MnFe₆In₄AlO₁₈ (Pnnm) by r2SCAN+U+rVV10 → volumetric mass density 5.75 g cm⁻³, energy above the lowest-energy combination of other phases 61 meV atom⁻¹
HfSiF₈ (R3̄m) by r2SCAN+rVV10 → volumetric mass density 5.63 g cm⁻³, energy above the lowest-energy combination of other phases 176 meV atom⁻¹, atomization energy per atom 5.44 eV/atom